Compound & Space group & System & Method & Remark & Result & measured \\
\hline
RuCuAl₄ & I422 & - & SevenNet-l3i5 (machine-learned potential) & without LO-TO splitting & ω_max(Γ) 354 cm-1 & - \\
AlSb & - & nanosheet, uniaxial strain εyy = +0.75%, y in-plane and ⊥ shortest lattice vector & DFT-PBEsol & - & E_vac − EF 4.2 eV & - \\
cubic SrTiO₃ & Pm3̄m & at a pressure of 16 GPa & PET-MAD-S 1.6 (machine-learned potential) & - & frequency of the lowest Γ-point optical mode (negative values denote imaginary frequencies) 156.0 cm-1 & - \\
Cs-I & - & (111) biaxial strain, ε = +3% & DFT-PBEsol & - & cell parameter a 6.077 Å; D_calc 1.971 g cm⁻³; average distance from each atom to its closest neighbor 5.068 Å; shortest Cs–neighbor distance in the first coordination shell 5.068 Å; longest Cs bond length in the first coordination shell 5.326 Å; relative change in the (111) interplanar spacing -2.560 % & unstrained Cs (bcc, Im-3m): a = 6.045 Å (probably low temperature), density 1.9 g/cm³ (293 K) \\
In₃Ga₂Al₂P₇ & R3m & - & DFT (LDA) & - & formation enthalpy -0.4 eV per atom & - \\
Y₂CoGa₈ & P4/mmm & -2% uniaxial deformation along [001] & MACE-MPA-0 (machine-learned potential) & - & volume 18 Å^3/atom & - \\
TiTa₂NbC₄ & C2/m & +2% uniaxial deformation along [100] & DFT-PBEsol & - & volume 11 Å^3/atom & - \\
TaRuRhCo & Pmmm & - & DFT-PBE & - & cell parameter a 3.775 Å; lattice parameter b 3.819 Å; cell length c 3.860 Å; D_calc 13.25 g cm⁻³; average distance from each atom to its closest neighbor 2.685 Å; shortest Ta–neighbor distance in the first coordination shell 2.685 Å & - \\